First-principles data

Task: estimate the r2SCAN on HSE06 geometries result for the N–vacancy complex (N(O)–v(In)) in bixbyite In2O3 (No. 206) (charge 0, spin 1, on the In site with 6 O at a mean 2.19 Å, about C1 symmetry, nucleus: In with 5 O at 2.09 to 2.18 Å, 3.47 Å from the atom with the most spin) (remark: the isotropic part lacks core polarization).
Answer: Fermi contact hyperfine parameter a of ¹¹⁵In 16.1 MHz and anisotropic ¹¹⁵In hyperfine interaction constant b (A∥ = a + 2b) 3.12 MHz